Calculated properties

1. Au₃Bi₂CsK₂ in R3̄m: r²SCAN+rVV10 hole effective mass in the ab plane 0.53 m_e, mh* along c 0.21 m_e
2. AuPuTe₃Tl in Cmcm: r²SCAN+rVV10 mh* along b 0.64 m_e, effective mass of holes in the a direction 2.3 m_e, mh* along c 2.7 m_e
3. LaCmZr₂O₇ in Imma: r²SCAN mh* along b 5.6 m_e, mh* along c 7.4 m_e, effective mass of holes in the a direction 14 m_e
4. BrHoMoO₄ in P1̄: r²SCAN effective mass of holes in the a direction 0.38 m_e